First-principles data

outward migration of boron at Ru(10$\bar{1}$0), 1.4 B nm⁻², initial state: lowest-energy site 2.15–4.3 Å deep, final state: lowest-energy site ≤ 2.15 Å deep
functional: rev-vdW-DF2 + harmonic transition-state theory
remark: not checked against measurements
base-10 logarithm of the rate constant in s⁻¹ at 200 °C: -7.2
base-10 logarithm of the rate constant in s⁻¹ at 300 °C: -3.6
base-10 logarithm of the rate constant in s⁻¹ at 400 °C: -1.1